According to r²SCAN, Ba2S [P4/nmm] has a bulk elastic modulus of 21 GPa.
According to r2SCAN+rVV10, Ge2Te3 [P-31m] has a volume per atom of 29.5 Å³ per atom.
At the r²SCAN level, anti-ThCr2Si2-type La2BiO2 shows a minimum plasma energy over polarizations of 0.16 eV, a median-to-maximum ratio of the plasma frequencies along the three principal axes of 1, a planar-surface α_s of 52 %, a visible light transmittance of a film 10 nm thick of 92 %, a plasmonic figure of merit −ε′/ε″ at 633 nm of 0.00 and a spectral reflectance at 633 nm of 41 %.
At the r2SCAN+DMFT at 600 K with a fixed double counting level, Fe5Al6 [I4/mmm] (double counting: fixed, bands: r2scan, kelvin: 600) (remark: with mostly assumed scattering) shows an electron thermal conductivity at 600 K from dynamical mean-field theory of 22.06 W/mK.
According to HSE06, Sr3P14 [P2_1/c] has a calculated direct band gap of 2.58 eV.
At the r²SCAN level, Sc2GeP(101) [Cmcm] shows a WF of 4.03 eV.
At the r2SCAN, from the optical spectrum level, SmCdGa [P-62m] shows a plasma frequency of the conduction electrons of 1.52 eV.
According to a learned potential, at 300 K with vibrations, on a structure that the potential relaxed and DFT didn't, MgZr2O5 [Cmcm] has a volume at 300 K from a machine-learned potential including vibrational effects of 13.46 Å³ per atom.
According to r2SCAN+rVV10, CdMnGa4S8 [P-4] (remark: without scattering by spins) has a lattice thermal conductivity κ_a at 300 K from r2SCAN BTE calculations of 6.86 W/mK, a κ_lat,b (300 K, BTE, r2SCAN) of 6.86 W/mK, a c-axis lattice thermal conductivity at 300 K from the Boltzmann transport equation with r2SCAN of 7.48 W/mK, a κ_L (avg., isotopically pure, 300 K, r2SCAN-BTE) of 7.19 W/mK and a κ_L along the highest-κ direction at 300 K (r2SCAN, BTE) of 7.48 W/mK.
At the r²SCAN level, ZrNbSb [Pnma] shows a bulk elastic modulus of 143 GPa.
At the r2SCAN, for the best-conducting or the mean polarisation level, La3Cu2Ge4 [P-62m] (remark: above a zero of ε1 at 0.56 eV that is too damped to count) shows a lowest plasmon energy for the most conductive or the average polarisation of 13.46 eV.
According to PBEsol, TiW [Cmmm] has a volume per atom of 15.6 Å³ per atom.